Calculated properties

HfTiCl6 (P-31m); EV93 (remark: doubtful: the k-mesh, or the interpolation on it, may be too coarse); spin polarisation near the Fermi level: 63.14 %; largest spin moment on one atom: 0.549 μB
Al2CrMoNb2V2 (Pm, No. 6), (1+1) SL; PBEsol; spin polarisation near the Fermi level: -2.53 %; largest spin moment on one atom: 0.249 μB
Fe3Hf4Mn (P4/mmm, No. 123); PBEsol; spin polarisation near the Fermi level: -14.67 %; largest spin moment on one atom: 0.437 μB
MoNi3 (P4/mmm, No. 123); PBEsol (remark: doubtful); spin polarisation near the Fermi level: -12.76 %; largest spin moment on one atom: 0.207 μB
Co2CuFe3Ir2 (P4/mmm, No. 123), (2+2) SL; PBEsol; spin polarisation near the Fermi level: -10.19 %; largest spin moment on one atom: 2.714 μB
CrLiNaSe4Ti (P2, No. 3), (2+2) SL; LAK; spin polarisation near the Fermi level: 97.18 %; largest spin moment on one atom: 3.257 μB
B3C2ErGd (Amm2, No. 38), (1+1) SL; PBEsol; spin polarisation near the Fermi level: -67.63 %; largest spin moment on one atom: 6.838 μB
MoRh2Al3 (P4/mmm); MGGAC; spin polarisation near the Fermi level: 24.62 %; largest spin moment on one atom: 0.535 μB
FeGeMn2 (F-43m, No. 216); PBEsol (remark: doubtful: the average over energy may be far from the value at the Fermi level itself, and can even change the other way); spin polarisation near the Fermi level: 61.77 %
VSe2 (R3m); r2SCAN+D3(BJ); spin polarisation near the Fermi level: 45.06 %; largest spin moment on one atom: 1.271 μB
AgAsEu (P63/mmc, No. 194); r2SCAN; spin polarisation near the Fermi level: 98.92 %; largest spin moment on one atom: 6.535 μB
Fe4Mn2SiSn (P4/nmm, No. 129), (2+2) SL; PBEsol (remark: doubtful: the average over energy may be far from the value at the Fermi level itself, and can even change the other way); spin polarisation near the Fermi level: 53.87 %
Co2Cu3Pd3 (Pmmn), 2 + 2 superlattice; r2SCAN; spin polarisation near the Fermi level: -48.21 %; largest spin moment on one atom: 2.179 μB
Sc6Ru4FeCo (P4/mmm), 1 + 1 superlattice; WC; spin polarisation near the Fermi level: -21.95 %; largest spin moment on one atom: 1.676 μB
FeMnV4W2 (Pmm2, No. 25); r2SCAN (remark: doubtful); spin polarisation near the Fermi level: 10.42 %; largest spin moment on one atom: 2.579 μB